With HSE06, we obtain for an O atom (bonded to 1 Al at 1.77 Å, 1 Zn at 1.94 Å and 1 In at 2.14 Å; 2.5 Å from the defect's centre; 1.8 Å into the amorphous InGa3Zn2O8 from the interface) at N on O's site with added H (charge 0; 1.0 Å into the amorphous InGa3Zn2O8 from the interface) in a stack of a-Al2O3/a-InGa3Zn2O8 stack (remark: one small model of the interface) an intrinsic-atomic-orbital (IAO) charge of O (ground state) of -1.03 e.